| Compound | Symmetry | Case | Functional | Remark | Result |
|---|---|---|---|---|---|
| LiLuRuH6 | F-43m, cubic | - | r2SCAN+D3(BJ)-ATM | - | E_f -0.63 eV per atom |
| NiCu4Sn | F-43m, cubic | - | WC | - | calculated band gap 0.00 eV |
| KCdSbBr5Cl | P1, triclinic | - | PBEsol | - | Hill-averaged shear modulus GH 4.86 GPa; isotropic Young's modulus in the Voigt–Reuss–Hill (VRH) scheme 12.91 GPa; highest zone-center phonon frequency of the computed cell 207.2 cm⁻¹; mixing energy relative to KCdSbCl6 and KCdSbBr6 in the P312 structure -0.137 meV/atom; Poisson's ratio (Voigt–Reuss–Hill average) 0.329; isotropic aggregate VP 2.237 km s⁻¹ |
| CaRhNiSn2 | I-4m2 | - | SOGGA | - | density of electronic states g(E) within roughly 0.2 eV on either side of the Fermi level 0.671 states/eV per atom |
| half-Heusler HfRhBi | - | - | GW (G0W0 from r2SCAN) | - | calculated band gap 0.54 eV |
| CdSnSSe | R-3m, rhombohedral | - | r2SCAN | - | E_f -0.54 eV per atom |
| MgSi2 | R-3m, rhombohedral | - | vdW-DF2 | - | volume per atom 20.8 Å³ per atom |
| MgZn3S2Se2 | Pm, monoclinic | - | PBEsol | - | calculated band gap 1.50 eV |
| NbNi2Mg | P4/mmm | - | SevenNet-0 (machine-learned potential) | without LO-TO splitting | ω_max(Γ) 309 cm⁻¹ |
| SrCuYS3 | Cmcm | - | MACE-MPA-0 (machine-learned potential) | - | volume per atom 21.9 Å³ per atom |
| BaMg8As6 | R-3, rhombohedral | - | PBEsol | doubtful | εs 27.7 |
| Ca2AgAuCu2Si4 | C222 | - | PBEsol | - | volume per atom 17.2 Å³ per atom |
| NiPt3Cu8 | P-3m1 | - | HSE06 | - | calculated band gap 0.00 eV |
| Ru2PtAl3 | Cmmm, orthorhombic | - | HSE03 | - | volume per atom 13.4 Å³ per atom |
| In2Al2As3Sb | Pmm2, orthorhombic | - | PBEsol | - | lowest ω_opt(Γ) (< 0 if imaginary) 42.56 cm⁻¹; mean phonon thermal conductivity κph at a temperature of 300 K 13.10 W/m·K; average lattice thermal conductivity of the isotopically pure crystal at room temperature 13.14 W/m·K |
| Co4S3OCl4 | P3m1, trigonal | - | rVV10 | - | B0 44 GPa |
| Tl3Cd2Cl7 | I4/mmm | - | vdW-DF2 | without LO-TO splitting | ω_max(Γ) 236 cm⁻¹ |
| Ag2SiS3 | Cc, monoclinic | [010] axis strained uniaxially by -3% | PBEsol+D3 | - | volume per atom 19.8 Å³ per atom |
| Ca4MgTe3S2 | Imm2, orthorhombic | - | revTPSS | doubtful: it includes the strain energy of another functional's geometry | mixing energy relative to Ca4MgS5 and Ca4MgTe5 in the Immm structure 57.71 meV/atom |
| SnGe3S8 | C2, monoclinic | - | PBEsol | - | B0 19 GPa |
| TlInS2 | R3m | - | MGGAC | - | orientationally averaged effective hole mass (harmonic average) 0.385 mₑ |
| CsCdBiCl6 | P312, trigonal | - | PBEsol | - | elastic stiffness coefficient c33 13.20 GPa; elastic stiffness coefficient c44 5.61 GPa; Poisson's ratio (Voigt–Reuss–Hill average) 0.345; isotropic aggregate VP 2.404 km s⁻¹; isotropic aggregate VS 1.169 km s⁻¹; Debye temperature from elastic wave velocities 119.2 K |
| Ba2BeN2 | I4/mmm | +1.5% uniaxial strain along [100] | evGW0@r2SCAN | - | calculated band gap 1.59 eV |
| KLi2Sb | R3m, rhombohedral | - | r2SCAN | - | calculated minimum direct band gap 0.819 eV |
| ZrRuAuZn | Pmmm, orthorhombic | - | r2SCAN+rVV10 | - | density of electronic states g(E) within roughly 0.2 eV on either side of the Fermi level 0.482 states/eV per atom; avg. Fermi velocity vF 4.654 10⁵ m/s |
| Pd5IrAg2 | P2/m, monoclinic | - | r2SCAN | - | average distance from the Ir site to its 12 nearest neighbors 2.755 Å |
| MoN2F4 | P-1, triclinic | [100] axis strained uniaxially by +1.6% | LDA+SOC | - | largest on-site spin moment 1.648 μB; magnitude of the largest atomic orbital magnetic moment 0.177 μB |
| PtRhCuAl3 | I4/mmm | - | PET-OMAD-S (machine-learned potential) | doubtful: it relaxed to a cell whose proportions differ from the given one's by over 8% | B0 162 GPa |
| Ca3Ta2O8 | C2/m, monoclinic | - | HISS+SOC | - | calculated minimum direct band gap 6.765 eV |
| Pb2CGe | P63mc | - | r2SCAN | without LO-TO splitting | ω_max(Γ) 454 cm⁻¹ |
| BaMoF6 | R-3, rhombohedral | - | optB88-vdW | doubtful: it includes the strain energy of another functional's geometry | E_f -3.14 eV per atom |
| LaRu2GeP | I4mm, tetragonal | - | r2SCAN | - | density of electronic states g(E) within roughly 0.2 eV on either side of the Fermi level 0.422 states/eV per atom; direction-averaged Drude plasma frequency 3.940 eV; ωp (basal plane) 3.162 eV; c-axis unscreened plasma energy 5.155 eV; ⟨ρλ⟩ (orientational average) 16.59 10⁻¹⁶ Ω m²; ρλ perpendicular to the c-axis 23.45 10⁻¹⁶ Ω m² |